Simulation summary

aminated monoclinic HfO2(001), with 3.8 bridging NH2 and 3.8 bridging OH per nm², band of the symmetric C-H stretch of CH3 bonded to Si (3 modes per cell) at the reacting site after the step N-H* + SiMe3(NMe2) → N-SiMe3* + HNMe2, 1.1 nm² cell by rev-vdW-DF2 (remark: the product may have lower forms) → average interatomic distance in the bonds that stretch 1.104 angstrom
low-density amorphous InGaZnO4 (5.24 g/cm³), Ga atom (neighbours O at 1.83, 1.89, 1.97, 1.99 and 2.02 Å; nearest metal Ga at 2.81 Å; 6.76 Å from the defect) at an O vacancy holding one H (charge 0; as H on metal; the missing O was bonded to 2 Ga and 1 Zn; nearest metals Zn at 1.8 Å, Ga at 2.0 Å, Ga at 2.8 Å, Ga at 3.7 Å and Ga at 4.0 Å) by HSE06 on r2SCAN geometries (remark: not checked against measurements; a learned potential made the glass; this method's Ga and In couplings were 30 to 70% too small in two measured radicals; the isotropic part lacks core polarization; this form is never the stable one in HSE06) → ⁶⁹Ga isotropic hyperfine coupling constant 56.6 MHz, principal value of A(⁶⁹Ga) with the smallest magnitude 54.4 MHz, ⁶⁹Ga HFC tensor principal value of intermediate magnitude 55.0 MHz, largest-magnitude principal component of the gallium-69 hyperfine interaction 60.4 MHz
polar orthorhombic (Pca21) ZrO2 with uncompensated vacancies on 3.12% of the O sites, (111) film at -2% biaxial strain, Zr32O62 cell, uniform polarization reversal with the polar and spacer layers swapping roles by r2SCAN meta-GGA (remark: the same calculation in r2SCAN+rVV10 missed its lab check; real films switch at far lower fields) → theoretical intrinsic coercivity from the steepest slope of the polarization-reversal path, forward 8.6 MV/cm, homogeneous-switching coercive field from the path's steepest slope, backward 5.7 MV/cm
Mo(C6H6)2 adsorbate on a tetragonal MoSi2(112) slab with Si termination and a pre-existing Mo adlayer of 19.4 atoms nm⁻², 1.65 nm² cell by RPBE//rev-vdW-DF2 (remark: the same calculation in rev-vdW-DF2 missed its lab check on clean surfaces; the surface itself rearranges; an adsorbed state may be short-lived; it binds differently on the clean surface) → change in E_ads with respect to the pristine surface (positive = less strongly bound) -3.80 eV
transition state for the gas-phase ligand-exchange reaction Sn(CH3)3Cl + Al(CH3)3 → Sn(CH3)4 + Al(CH3)2Cl, singlet path by ωB97X-D3(BJ) → Al-Cl distance (forming bond) 2.27 angstrom, Mayer bond order of the incipient Al···Cl bond 0.66
SiO2(101) (α-cristobalite, single SiOH: 4.9 nm⁻²), Fe atom (in C5H5FeO3; bonded to 3 C, and to 2 O of the surface) of the adsorbed product of the step O-Fe(C5H5)* + O3 → O-Fe(C5H5O3)* (earlier: FeCp2 binds at O-H and loses Cp as CpH), coverage 0.61 per nm² by r2SCAN ΔSCF on r2SCAN+rVV10 geometries (remark: not checked against measurements; the product may have lower forms; about the mean of a spin-split line; less sure for a transition metal in a compound) → initial-state part of the Fe 2p3/2 shift (relative to Fe bonded to 10 C in gaseous FeCp2) 1.03 eV
gas-phase dissociative ionization e⁻ + Ti(OMe)3(OSiMe3) → Ti(OMe)3 + OSiMe3⁺ (rearranged) + 2 e⁻ by B2GP-PLYP-D3(BJ)//ωB97X-D3(BJ) (remark: not checked against measurements) → minimum energy thermochemically required for the reaction at 0 K 10.93 eV
O vacancy near the interfaces of Hf0.5Zr0.5O2 over SiO2 on Si(001), 0.1 Å into the amorphous SiO2 from interface 2, the first interface of SiO2 with Hf0.5Zr0.5O2, at a site bonded to 1 Hf + 1 Si + 1 Zr by r2SCAN meta-GGA (remark: one site in one model; not converged with the cell's size; the same calculation in HSE06 missed its lab check) → defect effective U parameter centered on charge state +1 0.08 eV
ZB GaAs, C_As–V_Ga complex, net spin 0 μB at charge 0 and 1 μB at charge -1, in a metastable form at charge -1 by r2SCAN meta-GGA (remark: the same atoms are lower as another defect; the pair isn't bound at some charges; such energies were too low in their lab check) → vertical optical ionization energy, electron to the conduction band, initial charge state -1 0.47 eV, E_em for hole capture at q = -1 (vertical, if radiative) 0.49 eV
amorphous In-Ga-Zn oxide (In:Ga:Zn = 2:2:1), O atom (neighbours In at 2.04 Å (which has 5 O), In at 2.09 Å (5 O), Zn at 2.31 Å (6 O), In at 2.37 Å (6 O)), defect-free, quenched sample 6, 1 eV broadening, energy scale calibrated to ZnO's measured peak by r2SCAN with half a core hole (remark: not checked against measurements; a learned potential made the glass) → O K-edge XAS peak cross-section (1st of 3 peaks) 0.90 Mb, O K-edge XAS peak cross-section (peak 2 of 3) 0.87 Mb, O K-edge XANES peak cross-section (peak 3 of 3) 0.52 Mb
P substituting for Cu at the coincidence interface of Al-terminated θ-CuAl2(001) with N-terminated WC-type TaN(0001), one solute atom per 1.08 nm², matched at 3:15 surface cells, rotated by 15°, TaN strained by 0.1% and -3.7% by r2SCAN meta-GGA (remark: not checked against measurements; an idealized interface, with no sites tried inside the TaN) → impurity segregation energy at the most favourable site with respect to a substitutional lattice site in bulk CuAl2 (negative = exothermic) -1.00 eV
SiH3SiH2SiH2–H bond-breaking step Si3H8* → SiH3SiH2SiH2* + H* on Si-terminated NiSi2(111) with 1.7 PF3 nm⁻² preadsorbed, 1.15 nm² cell by RPBE//rev-vdW-DF2 (remark: only an estimate, as no saddle converged; the reactant is unbound in this method, so this means little) → activation energy (E_a) relative to the adsorbed reactant state 0.69 eV
the reaction Co(CH2CHCH2)(CO)3* → Co(CO)3* + CH2CHCH2* on Si-terminated CoSi2(111) precovered with 5.4 CH3 per nm², 1.49 nm² cell by harmonic transition-state theory on rev-vdW-DF2 (remark: this method missed its lab check on clean surfaces' barriers; the barrier may be far too high, as the path may not begin at the reactant's lowest pose; the surface itself rearranges; a lower path may have been missed; may be too fast, as any rise to the separated fragments isn't counted) → log10 of the reactive sticking coefficient at 300 °C, neglecting site blocking by the layer -7.8
ZrHfO4 [Pc, no. 7], Al_Zr–H_i complex, polar orthorhombic phase, Hf and Zr in alternate (001) planes, charge -1, spin 1/2, about C1 symmetry, nucleus: O with 2 Zr at 2.11 to 2.30 Å and 2 Hf at 2.13 to 2.17 Å, 2.3 Å from the atom with the most spin by HSE06 hybrid DFT (remark: this charge is never the stable one) → isotropic ¹⁷O hyperfine constant A_iso -7.12 MHz, A_dip(¹⁷O) (A∥ = A_iso + 2A_dip) -6.09 MHz, eQV_zz/h at the ¹⁷O nucleus -1.03 MHz, asymmetry parameter η 0.85, net unpaired spin inside the atomic Voronoi polyhedron 0.078 electrons, s-orbital spin population in the atom's PAW sphere 0.001 electrons
dimer-reconstructed Si(100)-(2×1) surface with each dimer atom capped by one F, etch step (*Si)SiF3 + Br(g) → *Si• + SiBrF3(g) (Br• breaking the last Si-Si back bond; once the site has reacted with 2 F2), 1.18 nm² cell by rev-vdW-DF2//r2SCAN+rVV10 (remark: not checked against measurements; its electronic state is in doubt) → E_des(product) 0.39 eV
the reaction Zr(MeCp)(CH3)* → Zr(CH3)* + (MeCp)* on Al-terminated D023-ZrAl3(110) by harmonic transition-state theory on optB88-vdW//rev-vdW-DF2 (remark: the same calculation in rev-vdW-DF2 missed its lab check on barriers) → log10 k_fwd (s⁻¹) at 200 °C -9.4, log10 k_fwd (s⁻¹) at 300 °C -5.2, log10 k_fwd (s⁻¹) at 400 °C -2.2, log10 of the reverse rate constant in s⁻¹ at 300 °C, per site at unit coverages 4.2